First-principles data

Task: estimate the r²SCAN+rVV10//rev-vdW-DF2 result for solid Al(OtBu)3(C2H7N) (C2H7N has SMILES CNC) (molecular crystal, space group P21/c, 4 formula units per primitive cell, hypothetical packing copied from the Ga analogue, an ordered model of a disordered crystal) (remark: the same calculation in rev-vdW-DF2 missed its lab check on differences between like compounds).
Answer: ΔE_sub (static, no vibrations) 121.3 kJ mol⁻¹ and estimated sublimation enthalpy ΔH_sub at 298 K (static ΔE_sub − 2RT) 116.3 kJ mol⁻¹

Q: What does CCSD(T)//ωB97X-D3(BJ) give for the gas-phase ion-pair formation e⁻ + SnF2I → SnFI⁺ + F⁻ + e⁻ (remark: not checked against measurements)?
A: The thermochemical onset at 0 K is 8.81 eV.

Q: What does r²SCAN+rVV10 on r²SCAN geometries give for a single Li interstitial in a-C:H with 36% H content (charge 0, mean over cells' lowest sites) (remark: not checked against measurements; the glass is a bond-switching model; charge or spin leaves the guest in some cells)?
A: The heat of solution relative to bulk Li is -0.22 eV and the insertion energy relative to an isolated Li atom is -1.84 eV.

Q: What does PBE0-D3(BJ)/SMD//B3LYP-D4 with 12 explicit outer waters give for the aqueous equilibrium [BiCl3(H2O)3] + Cl⁻ ⇌ [BiCl4(H2O)2]⁻ + H2O (remark: the same calculation in ωB97M-V/SMD missed its lab check; the method's mean absolute error on like measurements is 2.2 log units)?
A: The log10 of the complex formation constant at 25 °C is 0.5.

Task: estimate the HSEsol result for the vacancy–W complex (V_Zn–W_In) in indium gallium zinc oxide (InGaZnO4) in #10 (with its cations ordered, in its lowest form at each charge) (remark: the supercell may bias an open shell's anisotropy; not checked against measurements).
Answer: rate of change of the formation energy with equibiaxial tensile strain in (001), charge +2, Fermi level at the top of the valence band 196 meV/% and linear coefficient of E_f(ε) for uniaxial stress in the [100] direction, ε > 0 in tension, charge state +2, ε_F at the VBM 1 meV/%

Q: What does r²SCAN+rVV10 give for (0001)-oriented wurtzite Al0.67Sc0.33N between shorted (111)-oriented aluminum electrodes (8 cation planes thick, ordered alloy with zigzag chains of the rarer cation, fcc Al strained to fit the film, abrupt single-domain model, with 2/3 N added for each outermost cation at its top interface, polarized toward the top interface) (remark: not checked against measurements; an electrode reconstructed)?
A: The mid-film out-of-plane polarization as a fraction of the bulk value is 101 %.

Task: estimate the r²SCAN+rVV10 result for the etch step (*Ge)(*GeH)(*Si)Si(OH) + H2O(g) + H2O(g) → (*Ge)(*Si)Si(OH)2 + *GeH2 + H2O(g) (H2O breaking the Si-Ge dimer bond, with a second H2O as the proton's relay) on OH/H-terminated Si0.5Ge0.5(100) (OH on Si and H on Ge in each dimer, alternating sides of the row) (at the Si that starts bonded to O at 1.66, Si at 2.36, Ge at 2.40 and Ge at 2.46 Å, whose 2.46 Å bond breaks, 1.22 nm² cell) (remark: one random arrangement of the alloy).
Answer: newly formed Si–O bond distance in the product state 1.64 Å and newly formed Ge–H bond distance in the product state 1.55 Å

Task: estimate the rev-vdW-DF2 result for an ordered monolayer of the phosphonic acid C10H6F17O3P (R-PO(OH)2 → RPO3H* + H*, R = 1H,1H,2H,2H-perfluorodecyl, H* on a surface anion) on clean anatase TiO2(101) surface (remark: not checked against measurements; a small difference, which magnifies errors).
Answer: grafting energy per additional molecule between grafting densities of 2.07 and 2.58 nm⁻² (negative = favourable) -3.5 eV and grafting energy per additional molecule between grafting densities of 2.58 and 3.45 nm⁻² (negative = favourable) -2.6 eV

Q: What does rev-vdW-DF2 on r²SCAN+rVV10 geometries give for the reaction Si-O + HCl → Si-Cl + H-O of one molecule with one Si-O bond in OSG (SiCOH) with a Si-CH2-Si to Si-O-Si ratio of 1:3 (Si32C16O48H32 cell) (lowest found in a search over such bonds) (remark: the same calculation in r2SCAN+rVV10 missed its lab check on reaction energies; the glass is a bond-switching model)?
A: The Δ_rE relative to the infinitely separated molecule and glass, negative if exoergic is 0.12 eV.

Q: What does r²SCAN+rVV10//rev-vdW-DF2 give for surface-bound CH3C on the (111) facet of copper (0.9 nm² cell)?
A: The mean formation energy per adsorbate at 7.8 per nm², against CH4(g) and H2(g) is 3.08 eV and the mean formation energy per adsorbate at 8.9 per nm², against CH4(g) and H2(g) is 3.16 eV.

Task: estimate the ωB97X-D3(BJ) result for the transition state of the gas-phase protolysis Ru(EtCp)(dmpd) + N2H4 → Ru(NH2NH)(dmpd) + EtCpH (singlet path; EtCpH: 1-ethylcyclopentadiene, dmpd: 2,4-dimethylpentadienyl).
Answer: length of the breaking Ru–C bond 2.46 Å, Ru–C Mayer BO (bond being broken) 0.80, length of the breaking H–N bond 1.31 Å, H–N Mayer BO (bond being broken) 0.37, forming Ru–N bond length 2.05 Å and Ru–N Mayer bond order (forming bond) 0.96

Task: estimate the r²SCAN with semicore states result for an O atom (bonded to 2 Ga and 1 Zn at 1.81 to 2.03 Å) in amorphous Ga-Zn oxide (Ga:Zn = 2:1) (defect-free, quenched sample 1) (remark: such values missed their lab check; a learned potential made the glass).
Answer: oxygen-17 quadrupolar coupling C_Q 4.16 MHz

Task: estimate the transition-state theory on HSE06-D3(BJ)//r²SCAN+rVV10 result for the reaction MoOF3* + H2 → MoHF3(OH)* on a-SiO2 (4.1 OH/nm²) bearing O-MoOF3* from O-H* + MoOF4 → O-MoOF3* + HF (1.45 nm² cell, gas at 10 Pa) (remark: not checked against measurements; one patch of a glass that a learned potential made; the product can fall back, so it assumes a further step that takes 1 s; the slab has a lower form; with estimated vibrations).
Answer: lg(r_net / s⁻¹) per site, competing pathways excluded, T = 150 °C -27.3, lg(r_net / s⁻¹) per site, competing pathways excluded, T = 250 °C -24.3, lg(r_net / s⁻¹) per site, competing pathways excluded, T = 350 °C -22.3 and lg(r_net / s⁻¹) per site, competing pathways excluded, T = 450 °C -20.8

Task: estimate the r²SCAN-D4//ωB97X-D3(BJ) result for gaseous MoClBr2 (name: dibromochloromolybdenum) (remark: not checked against measurements).
Answer: vertical IP 8.64 eV, adiabatic ionisation potential (AIP) 8.54 eV, electron affinity (vertical) 1.83 eV, adiabatic electron affinity (AEA) 2.45 eV and anion vertical detachment energy 2.97 eV

Q: What does optB88-vdW//rev-vdW-DF2 give for BO* + * → B* + O* on Al/Ir-terminated IrAl(110), with * a surface site (remark: not checked against measurements)?
A: The energy change of the surface reaction, each species adsorbed on its own is 1.00 eV.

Task: estimate the harmonic transition-state theory on RPBE//rev-vdW-DF2 result for SiI3N(C(CH3)(NCH3))(CH3)* → Me-amd* + SiI3* on Si-terminated RhSi(011) (MnP-type, b < a < c) (Me-amd: N,N'-dimethylacetamidinate) (remark: only an estimate, as no saddle converged; a reactant or product has no intact minimum; further bonds break past the saddle).
Answer: log10 of the reactive sticking coefficient at 300 °C -17.5

Q: What does r2SCAN meta-GGA give for a substitutional Zn impurity at the Si site (Zn_Si) in 3C-SiC (in its lowest form at each charge) (remark: not checked against measurements)?
A: The relaxation volume of the defect with charge -1, electron chemical potential at the VBM is 5.1 Å^3, the relaxation volume in charge state -1 with the Fermi level at the conduction band minimum is 5.5 Å^3, the rate of change of the formation energy with equibiaxial tensile strain in (001), charge -1, Fermi level at the top of the valence band is -97 meV/%, the lowest slope of formation energy vs. tensile strain among defect orientations, uniaxial stress along [110], charge -1, Fermi level at the valence band maximum is -73 meV/% and the max ∂E_form/∂ε for [110] uniaxial stress, tension positive, maximum taken over orientations, charge state q = -1, ε_F = VBM is -30 meV/%.

Task: estimate the r²SCAN + Boltzmann transport with a constant mean free path result for rubidium silver selenide (RbAg5Se3) in #125 (r2SCAN structure) (remark: not checked against measurements; its Fermi surface is small, so slight doping could change this greatly).
Answer: Δρ_⊥/ρ_0 (orbital, averaged over three axes, Bλ = 100 T·nm) 2.9 %, Δρ_⊥/ρ_0 (orbital, averaged over three axes, Bλ = 1000 T·nm) 120 %, ordinary (orbital) longitudinal magnetoresistance averaged over three axes at a field–mean-free-path product of 100 T nm 0.87 % and ordinary (orbital) longitudinal magnetoresistance averaged over three axes at a field–mean-free-path product of 1000 T nm 13 %

Q: What does r²SCAN on HSE06 geometries give for the vacancy–In complex (V_O–In_Hf) in monoclinic HfO2 in #14 (charge -2, spin 1/2, on the O site with 3 Hf at a mean 2.08 Å, about C1 symmetry, nucleus: Hf with 7 O at 2.08 to 2.23 Å, 3.33 Å from the atom with the most spin)?
A: The local spin population from Voronoi analysis is 0.094 electrons.

Q: What does r²SCAN-D4/SMD//B3LYP-D4 give for Si-O cleavage by aqueous HF/H3PO4 in a Si(OH)2F-OSi(OH)3 cluster representing SiO2 (3 further explicit waters, etchant at 1 mol/L, its parts already together, associative path) (remark: this method missed its lab check)?
A: The maximum Gibbs energy rise from the reactants or any minimum to a later transition state at 25 °C is 31.8 kJ mol⁻¹ and the log10 k (Eyring, per bond, k in s⁻¹, 25 °C, 1 M preassociated etchant) is 7.2.

Task: estimate the r²SCAN with HSE06 band edges result for an interstitial Ru atom (Ru_i) in ferroelectric NbLiO3 in #161 (remark: a lower state may be missing; less sure for a partly filled d or f shell; the host's gap is unsure; the guest may have taken a host atom's site).
Answer: transition level ε(0/+2) measured from the VBM 4.26 eV and transition level ε(0/+2) measured down from the CBM 0.77 eV

Q: What does r²SCAN+rVV10 give for the reaction SiH3CH3(g) → SiH2CH3* + H* (dissociative adsorption) at the two atoms of one dimer (bare Ge and bare Ge) on 2×1-reconstructed clean Ge(001) (2.56 nm² cell) (remark: this method missed its lab check on barriers)?
A: The activation barrier relative to the adsorbed state is 0.60 eV, the ΔE_TS with reactants at infinite separation as reference is 0.09 eV, the activation energy for the back reaction is 1.71 eV and the overall reaction barrier, maximum energy rise from any state to a subsequent state is 0.60 eV.

Q: What does BEEF-vdW on rescaled rev-vdW-DF2 geometries give for Si in place of one Ti atom in the top plane of the Si/Ti-terminated C54-TiSi2(131) surface (axes a < b < c) (remark: the same calculation in rev-vdW-DF2 missed its lab check on pure metals)?
A: The Si-for-Ti substitution energy vs. solid silicon and titanium is 1.41 eV and the ΔE_seg (this site minus the equivalent site at 4.6 Å depth) is -2.44 eV.

Q: What does DFT (PBEsol) give for a substitutional Zr impurity at the Mo site (Zr_Mo) in alpha-MoSi2 in #139 (remark: not checked against measurements)?
A: The lowest principal value of the force dipole tensor (positive when it dilates the crystal) is 8.3 eV, the intermediate eigenvalue of the elastic dipole tensor (positive for lattice expansion) is 8.3 eV and the maximum eigenvalue of the elastic dipole tensor P_ij (positive = expansive) is 16.3 eV.